Computed values

formula  symmetry  theory  remark  result
tetragonal SnHfPb3O7  I4mm, No. 107  MACE-MPA-0 (machine-learned potential)  -  lowest ω_opt(Γ) (< 0 if imaginary) -96.23 cm⁻¹
orthorhombic SnSiO4  C222_1, No. 20  GGA-PBEsol  doubtful: it includes the strain energy of another functional's geometry  formation enthalpy -2.12 eV atom⁻¹